compound & space group & case & method & remark & result \\
\hline
hexagonal Ag$_{6}$Al$_{4}$Y & P$\bar{6}$m2 & In incorporated on the Ag sublattice (11-fold site), 1-in-18 replacement & HSE06 & - & energy of substitution 0.14 eV \\
rhombohedral CoCu$_{3}$O$_{8}$Pd$_{4}$ & R$\bar{3}$m & - & HSE06 & - & net spin moment 0.38 μB/atom \\
monoclinic BiS$_{2}$Sc & C2/c & - & PET-OMAD-S (machine-learned potential) & - & B$_{0}$ 63 GPa \\
Sb2OS2 & Cmc21 & (110) surface, 3.7 Å film & PBEsol & - & electron affinity (EA) 4.14 eV \\
monoclinic HfPtS$_{12}$Zr$_{4}$ & C2/m & - & r2SCAN+D3(BJ) & - & calculated density 4.681 g/cm^3; mean nearest-neighbour (NN) spacing 2.497 Å; a 13.30 Å; lattice constant b 10.83 Å; cell length c 6.263 Å; ∠(a, c) of the conventional cell 117.9 degrees \\
triclinic Ga$_{2}$HgS$_{2}$Se$_{2}$ & P1 & neutral missing Ga atom (site 1 of 2), 35-atom host supercell & r2SCAN+D4 & - & net spin magnetisation per cell 1 μB; highest spin magnetic moment among all atomic sites 0.398 μB \\
trigonal CdSSe$_{5}$Zn$_{5}$ & P3m1 & neutral missing Se atom (site 5 of 5), 36-atom host supercell & r2SCAN & - & average outward movement of the atoms coordinating the defect site -0.287 Å; maximum host-atom displacement 0.909 Å \\
orthorhombic In$_{2}$MgSr$_{8}$ & Immm & (001)-oriented surface, 16.1 Å thin film & HSE06 & - & N(E) within ~0.2 eV of E$_{F}$ 0.469 states/eV per atom \\
Sc10SbAs7Se2 & Pm & - & HISS & - & volume per atom 20.8 Å3/atom \\
CuAl2-type FeGe$_{2}$ & - & Li incorporated on the Ge sublattice, 1-in-16 replacement & r2SCAN & - & N(E) within ~0.4 eV of E$_{F}$ 0.404 states/eV per atom; spin polarisation near the Fermi level -12.32 %; net spin magnetisation per cell 14.1 μB; highest spin magnetic moment among all atomic sites 2.167 μB \\
monoclinic BaGaO$_{5}$Ta & C2/c & (110)-oriented surface, 10.7 Å thin film & SevenNet-l3i5 (machine-learned potential) & - & γ$_{surf}$ 0.56 J m⁻² \\
orthorhombic CdTe$_{3}$Zn$_{2}$ & C222$_{1}$ & B incorporated on the Zn sublattice (site 2 of 2), 1-in-8 replacement & LDA & doubtful & net spin magnetisation per cell 0.000 μB; highest spin magnetic moment among all atomic sites 0.000 μB \\
rhombohedral Br$_{3}$Y & R$\bar{3}$ & nanosheet, 1 ML & HISS & - & calculated minimum direct energy gap 5.919 eV \\
rhombohedral Au$_{3}$BaSi & R3m & - & HSE06 & - & N(E) within ~0.2 eV of E$_{F}$ 0.268 states/eV per atom \\
rhombohedral Al$_{4}$CoNi$_{2}$ & R$\bar{3}$m & Cu incorporated on the Ni sublattice, 1-in-8 replacement & r2SCAN & - & N(E) within ~0.4 eV of E$_{F}$ 0.274 states/eV per atom \\
cubic Rh & Fm$\bar{3}$m & substitutional Co dopant, 1-in-27 replacement & HSE06 & doubtful: it includes the strain energy of another functional's geometry & energy of substitution -0.39 eV \\
hexagonal Cr$_{3}$Mo$_{4}$ & P6/mmm & neutral missing Cr atom, 28-atom host supercell & LDA & - & N(E) within ~0.4 eV of E$_{F}$ 1.064 states/eV per atom \\
AgPd7Al & Imm2 & - & EAM (force field) & - & volume per atom 15.1 Å3/atom \\
orthorhombic MgS$_{4}$SeZn$_{4}$ & Imm2 & (100)-oriented surface, 3.9 Å thin film & HSE06 & - & calculated energy gap 3.68 eV \\
trigonal HfN$_{3}$Sc$_{2}$ & P$\bar{3}$m1 & P incorporated on the N sublattice (next to 3 Hf and 3 Sc), 1-in-12 replacement & PBEsol & - & N(E) within ~0.4 eV of E$_{F}$ 0.183 states/eV per atom \\
NaLiRa2Ag2As4 & C222 & - & SCAN+rVV10 & - & volume per atom 24.0 Å3/atom \\
hexagonal Al$_{3}$IrNi$_{2}$Y$_{3}$ & P$\bar{6}$2m & (10$\bar{1}$0)-oriented surface, 18.1 Å thin film & BLYP & doubtful: it includes the strain energy of another functional's geometry & γ$_{surf}$ 1.27 J m⁻² \\
cubic SnTa & P2$_{1}$3 & - & r2SCAN+SOC & - & formation enthalpy 0.04 eV atom⁻¹ \\
monoclinic Ba$_{2}$Bi$_{2}$S$_{5}$ & C2/m & - & r2SCAN & - & volume per atom 30.4 Å3/atom \\
monoclinic Br$_{2}$CdI$_{2}$Pb & C2/m & neutral Cu interstitial defect, 36-atom host supercell & HSE06+D3(BJ) & - & calculated maximum bandgap in the neighbourhood of the Fermi energy 2.856 eV; calculated HOMO-LUMO energy gap ΔE$_{HL}$ 0.000 eV \\
monoclinic SSe$_{3}$Te$_{2}$Zr$_{3}$ & Cm & - & rev-vdW-DF2 & - & calculated energy gap 0.00 eV \\
tetragonal Cu$_{4}$Pt$_{5}$W & P4/mmm & - & PBEsol & without LO-TO splitting & maximum zone-center phonon frequency (no LO-TO splitting) 238 cm⁻¹ \\
tetragonal Mg$_{2}$MnRh$_{3}$ & P4/mmm & - & PBEsol & - & N(E) within ~0.4 eV of E$_{F}$ 0.746 states/eV per atom; highest spin magnetic moment among all atomic sites 3.234 μB \\
rhombohedral FeO$_{6}$Rb$_{2}$Se$_{2}$ & R$\bar{3}$m & neutral missing Se atom, 44-atom host supercell & vdW-DF-cx & doubtful: the moment doesn't fit the electron count, so bands are partly filled on this k-mesh & net spin magnetisation per cell 17.45 μB; highest spin magnetic moment among all atomic sites 3.827 μB \\
trigonal Cl$_{6}$IrMgRb & P312 & (11$\bar{2}$0)-oriented surface, 6.3 Å thin film & LDA & - & ionization energy 6.32 eV \\
trigonal Hf$_{2}$S$_{5}$SeSn & P3m1 & - & r2SCAN+D3(BJ) & - & a 3.653 Å; cell length c 17.84 Å \\
half-Heusler MgPtSn & - & neutral missing Sn atom, 24-atom host supercell & r2SCAN & doubtful & N(E) within ~0.4 eV of E$_{F}$ 0.449 states/eV per atom \\